First-principles data

Compound, Symmetry, Method, Remark, Result
TiPt₅, #65, r2SCAN meta-GGA, "metallic, and in good metals electrons carry most of the heat", B/G ratio 2.72; longitudinal wave speed c_L 4.52 km s⁻¹; v_t 2.25 km s⁻¹; v_m 2.52 km s⁻¹; characteristic Debye temperature Θ 303 K; minimum lattice thermal conductivity 0.82 W/m-K
K₇BiO₂, #65, r2SCAN+rVV10, -, E_above_hull 54 meV per atom; crystal binding energy relative to isolated atoms 2.35 eV atom⁻¹; mass density 2.80 g/cm^3; ΔE_f with SOC -0.875 eV atom⁻¹
Ca2Ni7, R-3m, r2SCAN meta-GGA, -, C11 193 GPa; C12 85.9 GPa; C13 78.6 GPa; C33 233 GPa; C44 59.3 GPa; C14 7.2 GPa
OsBr₂Cl₂, #65, r2SCAN+rVV10, -, E_above_hull 0.0 meV per atom; crystal binding energy relative to isolated atoms 3.30 eV atom⁻¹; mass density 5.53 g/cm^3; ΔE_f with SOC -0.469 eV atom⁻¹
RbAu2F7, C2/c, r2SCAN meta-GGA, -, energy separation between the two highest valence bands 0.11 eV
BaMgO₂, #129, r2SCAN meta-GGA, -, r2SCAN band gap before spin-orbit correction 3.19 eV
Au₅Zn₂Al₂, #12, r2SCAN meta-GGA, -, reflectance at a wavelength of 450 nm 72 %; reflectance at a wavelength of 550 nm 72 %; reflectance at a wavelength of 633 nm 73 %; reflectance at a wavelength of 650 nm 73 %
Ta₆Rh₅Pt, #71, r2SCAN meta-GGA, -, tantalum 5d occupation number per atom 3.9; Ta 5d-band center vs. E_F (occupied states) -2.65 eV; rhodium 4d occupation number per atom 8.2; Rh 4d-band center vs. E_F (occupied states) -3.14 eV; platinum 5d occupation number per atom 8.8; Pt 5d-band center vs. E_F (occupied states) -4.33 eV
C₄H₄N₂O₁₀V₄Zn, #63, r2SCAN+rVV10, -, magnetisation μ_0M 0.083 T
ordered TiFePtGa₀.₅Al₀.₅, #115, r2SCAN meta-GGA, -, C11 298 GPa; C12 84.7 GPa; C13 144 GPa; C33 245 GPa; C44 105 GPa; C66 46.6 GPa
Na₁₀Be₄Si₄O₁₇, #215, HSE06 hybrid DFT, -, calculated E_g 5.88 eV
1T-Gd₂CBr₂, -, r2SCAN+rVV10, -, effective density of states for holes at room temperature 1e+20 cm⁻³; E(VB) − E(VB−1) in the spin channel of the valence-band maximum 0.00 eV; energy distance to the opposite-spin VBM 0.16 eV
RbCoF3, Cmcm, r2SCAN+U, -, electron DOS effective mass 31 m_0; conduction-band effective DOS at room temperature 4.3e+21 cm⁻³; gap to the next-higher conduction band in the same spin channel 0.00 eV; separation between E_c↑ and E_c↓ 0.02 eV; hole DOS mass m_dh 15 m_0; effective density of states for holes at room temperature 1.5e+21 cm⁻³
Na₂MnGaF₈, #65, HSE06 hybrid DFT, -, calculated E_g 4.11 eV
CuAlSiSe₄, #82, r2SCAN with spin–orbit coupling, -, spin-orbit-induced spin splitting in the valence band 0.00 meV; linear spin-splitting coefficient for holes 0.09 eV Å; CB spin splitting 10 meV
Sc₆Ge₂SbTe₃, #12, r2SCAN meta-GGA, -, Fermi-level DOS including spin-orbit effects 0.24 per eV per atom
Sr2Ag6Al3, R-3c, r2SCAN meta-GGA, -, volume per atom 21.2 Å³ per atom
CaPd5Si2, Immm, r2SCAN meta-GGA, -, "absorption cross section per particle volume (C_abs/V) for a small sphere immersed in water, 400 to 700 nm 21 μm²/μm³; absorption cross section per particle volume (C_abs/V) for a small sphere immersed in water, 700 to 1350 nm 5.0 μm²/μm³"
Mn₂Ga₂Si, #164, r2SCAN meta-GGA, -, reflectance at a wavelength of 450 nm 49 %; reflectance at a wavelength of 550 nm 48 %; reflectance at a wavelength of 633 nm 51 %; reflectance at a wavelength of 650 nm 51 %
PaUO₅, #15, r2SCAN shifted to the HSE06 gap, -, "refractive index n_c at 589 nm 1.98; n (E ∥ b, λ = 589 nm) 2.05; refractive index at 589 nm normal to the bc plane 2.10"
PbHgHF₆, #1, r2SCAN meta-GGA, -, bandgap calculated with spin–orbit coupling (SOC) 0.00 eV
Na2Mg2WO6, C2/m, r2SCAN shifted to the HSE06 gap, -, lowest photon energy with direct absorption coefficient α_dir ≥ 1 μm⁻¹ 4.99 eV; calculated absorption onset relative to the band gap 0.20 eV; lowest photon energy with direct absorption coefficient α_dir ≥ 10 μm⁻¹ 5.21 eV; α_dir(589 nm) 0.00 per μm; ideal solar cell efficiency for a 0.5 μm thick absorber with direct absorption only 0.0 %
La₄RhSn₂, #11, r2SCAN meta-GGA, -, tin 5s occupation number per atom 1.4; Sn 5s-band center vs. E_F (occupied states) -7.02 eV; tin 5p occupation number per atom 3.0; Sn 5p-band center vs. E_F (occupied states) -1.59 eV
ScIr₂Ga, #225, r2SCAN meta-GGA, -, scandium 3d occupation number per atom 1.9; Sc 3d-band center vs. E_F (occupied states) -3.48 eV; iridium 5d occupation number per atom 8.1; Ir 5d-band center vs. E_F (occupied states) -3.42 eV; gallium 4s occupation number per atom 1.1; Ga 4s-band center vs. E_F (occupied states) -8.10 eV